Calculations on cyclo[CCHCHCHCHCH] adsorbed on Al-terminated RuAl(100) with rev-vdW-DF2 yield a shortest C-Al distance (adsorbate C, surface Al) of 2.01 Å and a longest C-C bond length in the adsorbate of 1.41 Å.
Calculations on CH₃N(CH₃)CH₂CHCH₂ adspecies on the Al termination of CuAl₂(001) (theta phase) with rev-vdW-DF2 yield a shortest C-Al distance (adsorbate C, surface Al) of 2.05 Å, a shortest N-Al distance (adsorbate N, surface Al) of 2.14 Å, a longest C-C bond length in the adsorbate of 1.55 Å and a d_max(C-N) within the adsorbate of 1.51 Å.
With rev-vdW-DF2, we obtain for CH₂ on Al/Ni-terminated NiAl(110) in the presence of preadsorbed CH₃ (5.3 × 10¹⁴ cm⁻²) (supercell area of 0.94 nm²) a shortest C-Al distance (adsorbate C, surface Al) of 2.00 Å, a shortest C-Ni distance (adsorbate C, surface Ni) of 2.06 Å and a d_max(C-H) within the adsorbate of 1.11 Å.